*C2H2 + *O → *CHC + *OH on Ir(111) was studied in RPBE//rev-vdW-DF2 (remark: not checked against measurements), where its reaction energy (each species adsorbed separately) equals 0.81 eV.
the reaction MoCp(NH)* + H* → Mo(NH)* + CpH* on Mo/N-terminated β-Mo2N(001) was studied in optB88-vdW//rev-vdW-DF2 (remark: this method puts whole depositions too far uphill; the program warned about an electronic state), where its reaction energy (each species adsorbed separately) equals 1.17 eV.
Within r2SCAN+rVV10//rev-vdW-DF2, the formation of 2 OH* from H2O* and O* on the Ru(10-15) facet (remark: not checked against measurements) is found to have a reaction energy (each species adsorbed separately) of -0.48 eV.
Within optB88-vdW//rev-vdW-DF2, the reaction H2* → 2 H* on Si-terminated CoSi2(111) precovered with 13.5 Si per nm² (1.12 nm² cell) (remark: not checked against measurements) is found to have a reaction energy (each species adsorbed separately) of -0.72 eV.
The reaction [C4H7O2]* + HfCl4 → Cl* + [C4H7O2]HfCl3 at a full inhibitor layer of butanoic acid (bound by nPrCOOH + NH2* → C4H7O2* + NH3; 4.3 per nm²), less one molecule per cell, on a-Si3N4 surface bearing 4.3 NH2 groups and 4.3 NH groups per nm² (surface cell area 1.16 nm²) was studied in optB88-vdW//r2SCAN+rVV10 (remark: not checked against measurements; its edge-sharing tetrahedra may be unusually reactive; one patch of a glass that a learned potential made; the slab has a lower form), where its reaction energy (from the separated reactants to the adsorbed products) equals -0.91 eV and its reaction energy (from the separated reactants to the separated products) equals 0.53 eV.
the reaction Ni(dmap)* → Ni(CH3N(CH3)CHCH(CH3)O)* + H* on Ni/Si-terminated NiSi(111) (dmap: 1-dimethylamino-2-propoxide) was studied in optB88-vdW//rev-vdW-DF2 (remark: this method puts whole depositions too far uphill), where its reaction energy (each species adsorbed separately) equals 0.22 eV.
Within r2SCAN+rVV10, the reaction SiH2Cl* → SiHCl* + H* (decomposition of an adsorbed fragment; the group's H moves to a surface Si atom that is three or more bonds from its site, and its Si atom bonds to a surface Si atom that is two bonds from its site) at the two atoms of one dimer (Si-SiH2Cl and Si-Cl) on otherwise clean Si(001)-2×1, strained by +3.0% in its plane (2.51 nm² cell) (remark: not checked against measurements; a bare dimer is flat rather than buckled in some state; on this stretched face a flat dimer may be lower) is found to have a reaction energy of -0.93 eV and a reaction energy (to the product, at the best site found) of -1.00 eV.
The reaction H2 → H* + H* on bare Mo(110) surface (surface cell area 1.12 nm²) was studied in optB88-vdW//r2SCAN+rVV10 (remark: not checked against measurements), where its reaction energy (from the separated reactants to the adsorbed products) equals -1.33 eV.
Within r2SCAN+rVV10//rev-vdW-DF2, the elementary step CH3CH2OH* → CH3CHOH* + H* on CO-covered Rh(111) with 9.9 preadsorbed CO per nm² (supercell area of 1.01 nm²) (remark: not checked against measurements; includes a transfer of charge that depends on the cell, and is probably overstated; the slab's lower magnetic state isn't used) is found to have a reaction energy (each species adsorbed separately) of 0.10 eV.
Within rev-vdW-DF2, the reaction Ti(CH3)2Cp2* → Ti(cyclo[CCHCHCHCH])(CH3)2(Cp)* + H* on Si-terminated C49-TiSi2(021) (axes a < c < b) (remark: this method puts whole depositions too far uphill) is found to have a reaction energy (each species adsorbed separately) of -0.12 eV.
Within optB88-vdW//rev-vdW-DF2, the reaction Al(Me-amd)(CH3)* → Al(Me-amd)* + CH3* on Al-terminated θ-CuAl2(001) precovered with 8.2 N per nm² (1.46 nm² cell, Me-amd: N,N'-dimethylacetamidinate) (remark: this method puts whole depositions too far uphill; the surface itself rearranges; the search may have missed a lower arrangement of the layer; may include a further rebuilding of the surface) is found to have a reaction energy (each species adsorbed separately) of 1.10 eV.
the reaction SiCl3CH3* → SiCl2CH3* + Cl* on Co/Si-terminated CoSi(100) was studied in RPBE//rev-vdW-DF2 (remark: not checked against measurements; an adsorbed state has a lower form, perhaps behind a barrier), where its reaction energy (each species adsorbed separately) equals -0.67 eV.
the reaction SiFI* → SiI* + F* on Si-terminated NiSi2(111) was studied in optB88-vdW//rev-vdW-DF2 (remark: not checked against measurements), where its reaction energy (each species adsorbed separately) equals -0.32 eV.
the reaction NH3* + O* → NH2* + OH* on Ru/Si-terminated CsCl-type RuSi(110) was studied in optB88-vdW//rev-vdW-DF2 (remark: not checked against measurements), where its reaction energy (each species adsorbed separately) equals 0.35 eV.
Within RPBE//rev-vdW-DF2, SiH2F_ad → SiHF_ad + H_ad on RhSi(011) (MnP-type, Si-terminated, axes b < a < c) (remark: not checked against measurements) is found to have a reaction energy (each species adsorbed separately) of -0.18 eV.
The etch step Cl2(g) → 2 Cl (each on 3 Re) (Cl2 breaking its Cl-Cl bond) on bare Re(0001) surface (1.05 nm² supercell) was studied in r2SCAN+rVV10 (remark: not checked against measurements), where its reaction energy (from the separated reactants to the product) equals -5.51 eV.
Within r2SCAN+rVV10, the reaction C2H5* → H* + C2H4(g) (β-hydride elimination; the group's β H atom goes to a surface Ga atom that is two bonds from its site) at two neighbouring top atoms (Ga-C2H5 and Ga-H) on H-terminated GaN(0001) apart from the reaction site (θ(H) = 3/4, in-plane cell area 1.05 nm²) (remark: not checked against measurements) is found to have a reaction energy (to the separated products) of 1.75 eV, a reaction energy (to the adsorbed products, before desorption) of 0.93 eV and a desorption energy of the gaseous product of 0.82 eV.
Within r2SCAN on r2SCAN+rVV10 geometries, the reaction Si-O + HBr → Si-Br + H-O of one molecule with one Si-O bond in CH2-bridged OSG (SiCOH) with CH2 at 25% of the bridging sites (modeled as Si32C16O48H32) (scissile bond of 1.62 Å chosen to give a low-energy product, attacked Si center 4-fold coordinated by O, departing O 2-fold by Si with a bond angle of 131°) (remark: the same calculation in r2SCAN+rVV10 missed its lab check on reaction energies; the glass is a bond-switching model) is found to have a reaction energy (from the free gas and the empty glass, negative if favourable) of 0.26 eV.
Within r2SCAN+rVV10//rev-vdW-DF2, H* + MoO(OH)Cl2* → H2O* + MoOCl2* on Si-terminated tetragonal MoSi2(112) (remark: this method puts whole depositions too far uphill) is found to have a reaction energy (each species adsorbed separately) of 0.87 eV.
the reaction CoCp(CO)2* → Co(cyclo[CCHCHCHCH])(CO)2* + H* on Al/Co-terminated CoAl(110) was studied in optB88-vdW//rev-vdW-DF2 (remark: this method puts whole depositions too far uphill; the program warned about an electronic state), where its reaction energy (each species adsorbed separately) equals -0.24 eV.
The reaction O-[C6H11]* + Ru(EtCp)2 → O-Ru(EtCp)* + [C6H11]EtCp (Ru(EtCp)2 = bis(ethylcyclopentadienyl)ruthenium) at a full inhibitor layer of 3-hexyne (bound by hexyne + H* → C6H11*; 2.5 per nm²) on non-crystalline HfO2 with 6.7 surface OH groups per square nanometer (surface cell area 1.19 nm²) was studied in ωB97M-V//r2SCAN+rVV10 (remark: not checked against measurements; one patch of a glass that a learned potential made; the separated products may be too high), where its reaction energy (from the separated reactants to the separated products) equals 2.87 eV.
Within r2SCAN+rVV10//rev-vdW-DF2, the reaction Ti(NH)Cl3* → TiCl3* + NH* on N/Ti-terminated TiN(100) (remark: this method puts whole depositions too far uphill) is found to have a reaction energy (each species adsorbed separately) of 2.00 eV.
Within rev-vdW-DF2, the reaction ScCp2Cl* → Sc(cyclo[CCHCHCHCH])CpCl* + H* on Al/Sc-terminated Al3Sc(111) (remark: this method puts whole depositions too far uphill) is found to have a reaction energy (each species adsorbed separately) of -0.92 eV.
Within RPBE//r2SCAN+rVV10, the reaction O-H* + (O)2SiHCl* → (O)3SiH* + HCl (later ligand exchange; following O-H* + SiHCl3 → O-SiHCl2* + HCl and then O-H* + O-SiHCl2* → (O)2SiHCl* + HCl; the grafted Si is bonded to two O of the surface) on non-crystalline SiO2 with 4.1 surface OH per nm² (1.45 nm² supercell) (remark: not checked against measurements; may be largely strain; one patch of a glass that a learned potential made) is found to have a reaction energy (to the separated products) of 1.85 eV, a reaction energy (to the adsorbed products, before desorption) of 1.85 eV and a desorption energy of the gaseous product of 0.00 eV.
Within r2SCAN+rVV10, the reaction [C2H5O]* + HfCl4 → Cl* + [C2H5O]HfCl3 at a full inhibitor layer of ethanol (bound by EtOH + OH* → C2H5O* + H2O; 5.4 per nm²), less one molecule per cell, on non-crystalline Al2O3 with 7.2 surface OH groups per square nanometer (surface cell area 1.11 nm²) (remark: not checked against measurements; one patch of a glass that a learned potential made; the slab has a lower form) is found to have a reaction energy (from the separated reactants to the separated products) of 0.19 eV.
Within RPBE//r2SCAN+rVV10, the reaction MoCl4* → MoCl3* + Cl* (further dissociation; following MoCl5 → MoCl4* + Cl*; the grafted Mo is bonded to four W of the surface) on bare W(110) surface (1.13 nm² supercell) (remark: not checked against measurements) is found to have a reaction energy (to the product, at the best site found) of -0.12 eV.
The reaction SiCl3* + H* → SiCl2* + HCl(g) (elimination from an adsorbed fragment; the group's Cl leaves with the other site's H, and its Si atom bonds to that site) at the two atoms of one dimer (Ge-SiCl3 and Ge-H) on hydrogen-passivated (2×1) reconstruction of the silicon (001) surface, outside the reaction site (2.36 nm² supercell) was studied in r2SCAN+rVV10 (remark: not checked against measurements), where its reaction energy (to the separated products) equals 2.14 eV, its reaction energy (to the adsorbed products, before desorption) equals 1.90 eV and its desorption energy of the gaseous product equals 0.24 eV.
Within optB88-vdW//rev-vdW-DF2, the reaction CH3C(CH)NC(CH3)(O)O* → CH3C(CH)N* + CH3C(O)O* on Cu(111) (remark: not checked against measurements) is found to have a reaction energy (each species adsorbed separately) of -0.71 eV.
Within r2SCAN+rVV10//rev-vdW-DF2, SiF3I_ads → SiF3_ads + I_ads on silicon-terminated tetragonal WSi2(112) (remark: not checked against measurements) is found to have a reaction energy (each species adsorbed separately) of -1.60 eV.
Within rev-vdW-DF2, the decomposition step of surface-bound cyclic C(CH2)CHCHCHCH to cyclic C(CH2)CCHCHCH plus adsorbed H on Pt(111) (remark: not checked against measurements) is found to have a reaction energy (each species adsorbed separately) of 0.83 eV.
The reaction HfCp2Me2 → Hf(C5H5)2Me* + Me* (HfCp2Me2 = bis(cyclopentadienyl)dimethylhafnium) on W native oxide, modeled as a-WO3 with 4.1 OH/nm² (surface cell area 1.46 nm²) was studied in r2SCAN+rVV10 (remark: not checked against measurements; one patch of a glass that a learned potential made), where its reaction energy (from the separated reactants to the adsorbed products) equals -1.65 eV.
Within r2SCAN+rVV10//rev-vdW-DF2, the elementary step Al(C2H5)2F* → Al(C2H5)2* + F* at the Al/Ir-terminated (110) surface of IrAl (remark: this method puts whole depositions too far uphill) is found to have a reaction energy (each species adsorbed separately) of 1.05 eV.